First-principles data

TASK on r2SCAN geometries predicts that Mg-doped 4H-SiC (P6₃mc, 1.56% of C sites substituted, 7.6×10²⁰ cm⁻³) (neutral periodic dopants at a hexagonal site (4 Si neighbours), undoped r2SCAN lattice, m site symmetry, no spin-orbit) (remark: not checked against measurements; another form is close in energy, and other methods may prefer it) has a Mg share of the CB edge of 1.1 % and a conduction-band-edge spin splitting ΔEc (minority − majority) of 0.066 eV.